DFT results

At the RPA@r2SCAN level, TaNiGa (space group P-6m2) shows a formation energy of -0.33 eV per atom.